Simulation summary

## tetragonal La2SnS4 in I-42d
r2SCAN results
net magnetic moment μ: 0.00 μB per atom

## tetragonal Na2Pd3AgIn2 in P-4m2
r2SCAN results
net magnetic moment μ: 0.00 μB per atom

## ZrNiPt2 in Cmcm
r2SCAN results
net magnetic moment μ: 0.00 μB per atom

## monoclinic Li2Hg2GeTe5 in C2
HSE06 results
net magnetic moment μ: 0.00 μB per atom